DFT results

transition-state theory on PBEsol with r2SCAN+rVV10's prefactor predicts that a single silver adatom at the B-type step edge, with its triangular microfacet, on copper (111) (remark: the same calculation in r2SCAN+rVV10 missed its lab check on barriers) has a k_hop,down per path (T = 25 °C) of 37000 s⁻¹, a k_hop,down per path (T = 100 °C) of 1.2e+06 s⁻¹, a k_hop,down per path (T = 250 °C) of 6.5e+07 s⁻¹ and a k_hop,down per path (T = 400 °C) of 5.9e+08 s⁻¹.